MnZn in Pm-3m
functional: PBE
DOS near EF (about ±0.2 eV): 0.493 states/eV per atom
Fermi velocity averaged over the Fermi surface: 3.128 10⁵ m/s
spin polarization near EF: -55.45 %
maximum local spin moment: 2.793 μB
lab value: Mn0.50Zn0.50 (alloy, β1, CsCl type, Pm-3m): ordered moment = 3.4 μB (for Mn, canted, total Mn moment, neutron diffraction)